formula & case & method & remark & mean ICOHP of the intact Ag–Ag back bonds before modification, for surface Ag bonded to 1 S of the added atoms [eV] & mean ICOHP of the intact Ag–Ag back bonds after modification, for surface Ag bonded to 1 added S [eV] \\
\hline
initially bare Ag(111), after adsorbing 3.5 S per nm² & 0.86 nm² cell & r2SCAN+rVV10 & from a provisional projection & -0.62 & -0.57 \\